First-principles data

Calculations on a C atom (in C12H31AlN3; bonded to 2 H, N and C; C-N 1.51 Å, C-C 1.51 Å; one of 2 alike) of reacted Al(NEt2)3 (turned into C12H31AlN3 (with H from the slab, on O)) on α-cristobalite SiO2(101) with 4.9 single silanols per nm² (coverage 0.61 per nm²) with r2SCAN on r2SCAN+rVV10 geometries (remark: other products may be lower) yield a Bader effective charge of carbon in the ground state of 0.27 e, a Bader charge on core-ionised C, counting the hole's positive charge of -0.77 e, an adsorbate Bader electron gain in the core-hole state (overstates charge transfer) of 0.07 and an initial-state C 1s CLS range over like atoms (max − min) of 0.09 eV.
Calculations on a C atom (bonded to 3 H and S) of intact adsorbed MeSO3H on O-covered Mo(110) (0.50 ML, threefold sites, 2×1) (coverage 0.89 per nm²) with r2SCAN on r2SCAN+rVV10 geometries (remark: at best metastable, as a reacted form is lower) yield a Bader effective charge of carbon in the ground state of -0.20 e, a Bader charge on core-ionised C, counting the hole's positive charge of -1.17 e and an adsorbate Bader electron gain in the core-hole state (overstates charge transfer) of 0.25.